α-quartz SiO2(0001) with 9.7 geminal silanols per nm², etch step (*O)2SiF2 + HCl(g) + H2O(g) → (*O)SiClF2 + *OH + H2O(g) (HCl breaking the Si-O back bond, with H2O as the proton's relay), 1.44 nm² cell / HSE06-D3(BJ)//r²SCAN+rVV10 with a ωB97M-V cluster correction (remark: r2SCAN+rVV10 missed its lab check on barriers; a higher saddle may lie on the way; the saddle covers only a later part of the step; the saddle covers only part of the step) / reverse barrier (from the adsorbed products) 0.52 eV
H/Si(111) at a coverage of one H on every top-layer Si atom, etch step (*Si)3SiH + I(g) → (*Si)3Si• + HI(g) (I• taking H), 1.15 nm² cell / rev-vdW-DF2//r²SCAN+rVV10 (remark: r2SCAN+rVV10 missed its lab check on barriers; semilocal DFT tends to lower or remove radicals' barriers; the product is barely a minimum; the saddle may be that of another motion) / reverse barrier (from the adsorbed products) 0.03 eV